First-principles data

SevenNet-l3i5 (machine-learned potential) gives TaMoSi (space group Pnma, orthorhombic) a Hill-averaged shear modulus GH of 71.31 GPa, a Young's modulus (Voigt–Reuss–Hill average) of 192.1 GPa, a Voigt-Reuss-Hill Poisson ratio ν_VRH of 0.347, a polycrystalline longitudinal sound velocity of 5.314 km s⁻¹, a transverse elastic wave velocity in the polycrystal of 2.571 km s⁻¹ and a ΘD (elastic) of 343.9 K.
r2SCAN predicts that a (001)-oriented film of CeTeCl (roughly 8 Å in thickness, outermost Te sites occupied by Se) has a N(E) within ~0.2 eV of EF of 1.805 states/eV per atom, a spin polarization ratio near the Fermi energy of 100 % and a maximum atom-resolved spin moment of 1.016 μB.
PBEsol+DMFT gives the point defect Nb_Ge in Ga2GeO5 (space group Pnnm, orthorhombic) (sublattice concentration 1/4) a largest paramagnetic-state d-shell local moment at long times of 0.893 μB and a largest instantaneous d-electron local moment of 1.494 μB.
TM gives the point defect Se_Ag^{0} in Ag2V3S6Se (space group P31m, trigonal) (simulation box of 36 atoms) (remark: doubtful: the cells may differ in a second way, such as a distortion that only some of them made, so their differences needn't come from the stated change) a N(E) within ~0.4 eV of EF of 0.489 states/eV per atom.